DFT results

Crystal  System  Method  Result
180° ferroelectric domain wall parallel to (100) in the polar orthorhombic (Pca2_1) phase of Hf0.5Zr0.5O2  with the tetragonal pattern reversed and the polar layers in register, cations ordered in planes that alternate along c  r2SCAN+rVV10  mean bond length of Hf (inside a domain) 2.144 Å; mean bond length of Zr (inside a domain) 2.160 Å; mean bond length of Hf (at the wall) 2.154 Å; mean bond length of Zr (at the wall) 2.172 Å; mean bond length of Hf (at the moving wall's transition state) 2.135 Å; mean bond length of Zr (at the moving wall's transition state) 2.171 Å
180° ferroelectric domain wall parallel to (100) in the polar orthorhombic (Pca2_1) phase of HfO2  with polar layers in register and the tetragonal pattern intact, strained -3% biaxially in the plane normal to the polar axis  r2SCAN+rVV10  mean bond length of Hf (inside a domain) 2.117 Å; mean bond length of Hf (at the wall) 2.111 Å; mean bond length of Hf (at the moving wall's transition state) 2.118 Å